Computed values

r²SCAN predicts that PbC4O4 (C2/m) has a ρ_calc of 3.96 g/cc, an energy relative to competing phases of 393 meV/atom and an E_coh per atom of 5.62 eV per atom.
r²SCAN+rVV10 predicts that Hf₈Ca₃Li₂N₁₂ (R3̄m) has a V/N of 11.8 A^3/atom.
r²SCAN+rVV10 gives TaNbN2Cl2 (Pmm2) a lowest principal plasma energy of 0.21 eV, a solar-weighted absorptance of a planar surface of 58 %, a localised surface plasmon Q factor (−ε1/ε2) for 633 nm light of 0.00 and a R at 633 nm of 45 %.
r²SCAN+rVV10 predicts that MgCaP₂Se₆ (R3) (remark: without LO-TO splitting) has a highest phonon wavenumber at q = 0 (without LO–TO splitting) of 484 cm^-1.
r²SCAN predicts that the (112̄1) face of CdAuLa (P6̄2m) (same facet, different termination) has a surface energy per unit area of 0.96 J/m2.
r²SCAN gives Cu₆Ca₂NaGe₆ (I4/mmm) a r2SCAN electron-phonon resistivity at room temperature in the lowest-resistivity direction of 10.65 μΩ-cm, a r2SCAN electrical resistivity anisotropy ratio (max/min) of 1.45, an electrical resistivity due to phonon scattering at 77 K, calculated with Ziman's formula and the r2SCAN functional of 2.37 μΩ-cm, a phonon-limited (1/ρ)(dρ/dT) at room temperature from r2SCAN of 0.356 % per K, a r2SCAN Drude scattering time τ at room temperature of 10.8 fs and a plasma energy ħω_p (r2SCAN) of 5.80 eV.
HSE06 gives lead indium tantalate (R3) a theoretical minimum direct band gap of 4.05 eV, a ρ_calc of 9.62 g/cc and an energy relative to competing phases of 45 meV/atom.
PBE, from the Fermi surface predicts that SrAu2Bi2 (P21/m) has an average plasma frequency ωp of 3.48 eV.
PBEsol gives GaBeZr (P6̄m2) a magnetic moment per atom of 0.00 Bohr magnetons per atom.
r²SCAN predicts that Nb₂LiNaO₆ (R3) has a formation enthalpy of -2.75 eV per atom.
r²SCAN predicts that Ir3In2S2 (R-3m) has a theoretical energy gap of 0.00 eV.
r²SCAN predicts that Sn₂SiSe₄ (Pc) has a theoretical energy gap of 1.04 eV.